DFT results

formula & space group & system & method & remark & result \\
\hline
α-Si3N4 & P31c & interstitial N & r2SCAN with HSE06 band edges & - & spectral width of the emission at T = 300 K (e⁻ capture, initial q = +1) 0.63 eV \\
BaSb2B2O7 & R32 & Be on B's site & r2SCAN with HSE06 band edges & further charges may be stable & spectral width of the emission at T = 300 K (e⁻ capture, initial q = 0) 0.70 eV \\
Cs1 O12 Se2 Ta3 & #164 & O-site N (N$_\text{O}$), site 6i at 0.49 0.51 0.82 & r2SCAN with HSE06 band edges & further charges may be stable & spectral width of the emission at T = 300 K (e⁻ capture, initial q = 0) 0.71 eV \\
Ba2PtZrO6 & Fm-3m & Nb on Zr's site & r2SCAN with HSE06 band edges & further charges may be stable & 300 K emission peak width (FWHM) for capture of a VBM hole by the 0 charge state 0.68 eV \\
Mg$_2$Cd$_2$TeSe$_3$ & C2 & vacant Mg site (Va$_{Mg}$) & r2SCAN+rVV10 with HSE06 band edges & further charges may be stable & spectral width of the emission at T = 300 K (e⁻ capture, initial q = -1) 0.34 eV \\
InAlAs$_2$ & R3m & vacant As site (Va$_{As}$), crystallographic site 3a located at 0, 0, 0.62 & r2SCAN+rVV10 with HSE06 band edges & - & 300 K emission peak width (FWHM) for capture of a VBM hole by the -1 charge state 0.33 eV \\
Cd$_2$Sn$_2$SbP$_3$ & C2 & vacant Cd site (Va$_{Cd}$) & r2SCAN+rVV10 with HSE06 band edges & further charges may be stable & spectral width of the emission at T = 300 K (e⁻ capture, initial q = -1) 0.21 eV \\
ZnIn$_2$SnP$_4$ & I$\bar{4}$2m & Sb atom occupying a Sn lattice site (Sb$_{Sn}$) & r2SCAN with HSE06 band edges & - & 300 K emission peak width (FWHM) for capture of a VBM hole by the 0 charge state 0.27 eV \\
Sr$_3$CaHf$_4$O$_{12}$ & Pm & Al atom occupying a Hf lattice site (Al$_{Hf}$), crystallographic site 2c, frac. coords. [0.99, 0.25, 0.47] & r2SCAN with HSE06 band edges & - & spectral width of the emission at T = 300 K (e⁻ capture, initial q = 0) 0.69 eV \\
BaCaMgSbP & Cmc2$_1$ & vacant P site (Va$_{P}$) & r2SCAN+rVV10 with HSE06 band edges & - & 300 K emission peak width (FWHM) for capture of a VBM hole by the 0 charge state 0.26 eV \\
o'-diphosphorus pentoxide & - & F atom occupying an O lattice site (F$_{O}$), crystallographic site 4c, frac. coords. [0.14, 0.25, 0.66] & r2SCAN+rVV10 with HSE06 band edges & - & 300 K emission peak width (FWHM) for capture of a VBM hole by the -1 charge state 0.97 eV \\
Ca$_3$VN$_3$ & Cmcm & vacant N site (Va$_{N}$), 8g (0.19, 0.62, 0.25) & r2SCAN with HSE06 band edges & - & 300 K emission peak width (FWHM) for capture of a VBM hole by the 0 charge state 0.34 eV \\